Computed values

crystal  space group  case  functional  remark  formation energy E_f [eV]
monoclinic Mg3CdZn2Se6  Cm  neutral F_i, 36-atom supercell, referenced to the pure elements  PBEsol+D3(BJ)  doubtful: it includes the strain energy of another functional's geometry  -2.74
alpha-lithium magnesium nitride  F-43m  neutral V_N, 48-atom supercell, referenced to the pure elements  DFT-PBEsol  -  4.40
rhombohedral YZrPSe  R3m  neutral V_Y, 28-atom supercell, referenced to the pure elements  BLYP  doubtful: it includes the strain energy of another functional's geometry  2.17
TaRhCu2  I-4m2  neutral Ta vacancy, 36-atom cell, from the pure elements  DFT-r2SCAN  -  1.53